DFT results

transition state of the gas-phase oxidative addition Ir(acac)(CO)2 + CH3CH2I → Ir(C2H5)(acac)I(CO)2, singlet path; acac: acetylacetonate | ωB97X-D3(BJ) | breaking C–I bond length 2.55 Å | Mayer bond order (MBO) of the C–I bond being broken 0.64 | length of the developing iridium–carbon bond 2.67 Å | Mayer bond order of the forming Ir-C bond 0.32 | length of the developing iridium–iodine bond 2.72 Å | Mayer bond order of the forming Ir-I bond 0.52
NiSi(010) (Pnma, b < a and b < c) with 3.5 F atoms per nm² adsorbed on the clean surface, reaction HF(g) → F(surface) + 1/2 H2(g), surface area of 1.13 nm² per cell | rev-vdW-DF2//r²SCAN+rVV10 (remark: not checked against measurements; the starting surface has a lower form) | average reaction energy from zero to this coverage -1.65 eV
amorphous TiO2 surface with an OH density of 4.1 nm⁻², reaction Ru(chd)(CO)3 → Ru(chd)(CO)2* + CO (Ru(chd)(CO)3 = tricarbonyl(1,3-cyclohexadiene)ruthenium), A = 1.46 nm² per cell | HSE06-D3(BJ)//r²SCAN+rVV10 (remark: not checked against measurements; one patch of a glass that a learned potential made) | ΔEr for forming the adsorbed products from the non-interacting reactants 0.27 eV | reaction energy to the fully separated products, referenced to the separated reactants 0.52 eV | desorption energy E_des of the gas-phase product 0.25 eV
gaseous SiI(OMe), name: iodo(methoxo)silicon | CCSD(T)//ωB97X-D3(BJ) (remark: not checked against measurements) | vertical ionization energy 9.01 eV | first adiabatic ionization energy 8.69 eV | vertical electron affinity 0.38 eV | adiabatic electron affinity (EA_a) 0.82 eV | E(neutral) − E(anion) at the anion's equilibrium geometry 1.21 eV
atomic N adsorbed on a-SiO2 with 4.1 OH nm⁻², θ = 0.69 nm⁻² | HSE06-D3//r²SCAN+rVV10 (remark: the same calculation in r2SCAN+rVV10 missed its lab check; one small patch, and a learned potential made the glass; the surface is metastable, as it has a lower form; a bond of the surface opens) | adsorption energy (negative if bound) -1.22 eV | binding energy relative to ½ N2 (negative = more stable than ½ N2) 3.68 eV
(NH2 + H)/AlN(10-10) (one Al-NH2 bond per top Al, one N-H bond per top N), Al atom (in C2H7AlN; bonded to N and C, and to 2 N of the surface) of the adsorbed product of the step N-AlEt2* + NH3 → N-AlEt(NH2)* + C2H6 (earlier: AlEt3 monomer binds at N-H and loses Et as C2H6), θ = 1.08 nm⁻² | r²SCAN on r²SCAN+rVV10 geometries (remark: the product may have lower forms) | Bader atomic charge q(Al) in the electronic ground state 2.37 e | Bader charge on core-ionised Al, counting the hole's positive charge 2.58 e | Bader electrons gained by the adsorbate upon core-hole creation (overestimates the charge transfer) 0.38
perovskite SrTiO3 with 1 Hf for Ti in 4 formula units, stress-free, space group P1 | DFT-PBEsol (remark: not checked against measurements) | lowest Γ-point optical phonon frequency (20-atom cell, no LO-TO splitting) 30 cm-1 | max. optical phonon freq. at Γ (20-atom cell, no NAC) 828 cm-1
gas-phase reaction CoCp(CO)2 + NH3 → Co(NH2)(CO)2 + CpH | transition-state theory on PBE0-D3(BJ)//ωB97M-V (remark: not checked against measurements; the products need a change of spin; the barrier from the reactants' complex may be much higher) | common logarithm of the pseudo-unimolecular rate constant in s⁻¹ at 200 °C with the co-reactant at 100 Pa -17.3 | common logarithm of the pseudo-unimolecular rate constant in s⁻¹ at 300 °C with the co-reactant at 100 Pa -13.9 | common logarithm of the pseudo-unimolecular rate constant in s⁻¹ at 400 °C with the co-reactant at 100 Pa -11.4